Calculated properties

## Ru3Co3Ni2Al4 (P2/m, No. 10), (100) face, 12.1 Å film
PBEsol results
mean nearest-neighbor separation: 2.443 Å
height difference between the highest and lowest nuclei in the film: 10.46 Å
shortest interatomic contact: 2.361 Å

## Sc3Pd2Al3Si (P-62m, No. 189), (10-10) face, 6.1 Å film
r2SCAN results
mean nearest-neighbor separation: 2.633 Å
height difference between the highest and lowest nuclei in the film: 4.658 Å
shortest interatomic contact: 2.541 Å

## V2MoAu (P4/mmm, No. 123), (110) face, 4.4 Å film
r2SCAN results
mean nearest-neighbor separation: 2.432 Å
height difference between the highest and lowest nuclei in the film: 2.565 Å
shortest interatomic contact: 2.343 Å

## NiAs-type cobalt monoantimonide (P63/mmc, No. 194), (11-20) face, 5.7 Å film
r2SCAN results
remark: doubtful
mean nearest-neighbor separation: 2.535 Å
height difference between the highest and lowest nuclei in the film: 3.998 Å
shortest interatomic contact: 2.504 Å

## Sc6Si2C (Fm-3m, No. 225), (111) face, 20.0 Å film
r2SCAN results
mean nearest-neighbor separation: 2.375 Å
height difference between the highest and lowest nuclei in the film: 17.86 Å
shortest interatomic contact: 2.172 Å

## Sr3ZnIn (Cmcm, No. 63), (010) face, 10.8 Å film
PBEsol results
mean nearest-neighbor separation: 3.355 Å
height difference between the highest and lowest nuclei in the film: 7.516 Å
shortest interatomic contact: 3.331 Å

## PtSeTe (P21/m), (010) surface, 5.9 Å film
PBEsol results
mean nearest-neighbor separation: 2.503 Å
height difference between the highest and lowest nuclei in the film: 3.882 Å
shortest interatomic contact: 2.418 Å

## WMoSe2Te2 (Cm), sheet, 3 layers
HSE06+D3 results
mean nearest-neighbor separation: 2.573 Å
distance between the outermost atomic planes: 17.55 Å
mean layer spacing: 6.958 Å

## Ti4MoC4 (I4/m), (100) surface, 10.1 Å film
r2SCAN results
mean nearest-neighbor separation: 2.034 Å
height difference between the highest and lowest nuclei in the film: 9.500 Å
shortest interatomic contact: 1.944 Å

## NiCu (C2/m), (001) surface, 3.8 Å film
PBEsol results
mean nearest-neighbor separation: 2.421 Å
height difference between the highest and lowest nuclei in the film: 2.215 Å
shortest interatomic contact: 2.398 Å

## ScVAu4 (P4/mmm, No. 123), (101) face, 12.8 Å film
r2SCAN results
mean nearest-neighbor separation: 2.780 Å
height difference between the highest and lowest nuclei in the film: 11.79 Å
shortest interatomic contact: 2.705 Å

## Ti2Pt2In, slab model of the (100) surface, about 7 Å thick (on the ordered crystal's own axes), with Au for the outermost Pt
PBEsol results
mean nearest-neighbor separation: 2.631 Å
distance between the outermost atomic planes: 5.904 Å
d_NN between a substituted site and the rest of the film: 2.744 Å

## MgZrAl (P-62m, No. 189), (10-10) face, 13.6 Å film
r2SCAN results
mean nearest-neighbor separation: 2.851 Å
height difference between the highest and lowest nuclei in the film: 11.86 Å
shortest interatomic contact: 2.801 Å

## W2Mo3, slab model of the (110) surface, about 9 Å thick, with Nb for the outermost Mo
PBEsol results
mean nearest-neighbor separation: 2.672 Å
distance between the outermost atomic planes: 6.755 Å
d_NN between a substituted site and the rest of the film: 2.705 Å

## Sc5CoAg4 (P4/mmm), (110) surface, 6.9 Å film
r2SCAN results
mean nearest-neighbor separation: 2.797 Å
height difference between the highest and lowest nuclei in the film: 4.937 Å
shortest interatomic contact: 2.547 Å

## Rh3PtAl4 (P4/mmm, No. 123), (110) face, 6.2 Å film
r2SCAN results
mean nearest-neighbor separation: 2.563 Å
height difference between the highest and lowest nuclei in the film: 4.449 Å
shortest interatomic contact: 2.501 Å